Computed values

r²SCAN run on Co4Al5Si [C2/m] finished: wavelength of the dip in reflectivity = 420 nm, reflectance at the dip = 29 %
r²SCAN run on ZrNi4Al8 [I4/mmm] finished: wavelength of the dip in reflectivity = 390 nm, reflectance at the dip = 45 %
r²SCAN run on YMgZr2Ir4 [R-3m] finished: wavelength of the dip in reflectivity = 510 nm, reflectance at the dip = 40 %
r²SCAN run on BaRuZn3 [Pm-3m] finished: wavelength of the dip in reflectivity = 420 nm, reflectance at the dip = 16 %
r²SCAN run on LaPtAu [Imm2] finished: wavelength of the dip in reflectivity = 620 nm, reflectance at the dip = 40 %
r²SCAN run on CaV2As2 [I4/mmm] finished: wavelength of the dip in reflectivity = 530 nm, reflectance at the dip = 38 %
r²SCAN run on Ca12Cu6In [Im-3] finished: wavelength of the dip in reflectivity = 660 nm, reflectance at the dip = 61 %
r²SCAN run on La3Mg2Ge4 [C2/m] finished: wavelength of the dip in reflectivity = 720 nm, reflectance at the dip = 47 %